First-principles data

Calculations on antimony (Sb) (space group Cmce) (at 2 GPa) with PBE+D3(BJ) yield a density of states within about 0.4 eV of the Fermi energy of 0.335 states/eV per atom.
Calculations on tetragonal BaTiO3 (space group P4mm) with PET-OMat-S (machine-learned potential) yield a wavenumber of the lowest-lying optical phonon at the Brillouin zone centre (negative if imaginary) of -143.4 1/cm.
With hybrid DFT (HSE06), we obtain for rubidium zinc fluoride (RbZnF3) (space group Pm-3m) (on the lattice of RbNiF3) a calculated band-gap energy of 6.71 eV.
Calculations on a sheet of SnZrS2Se2 with WC yield a work function Φ of 6.05 eV.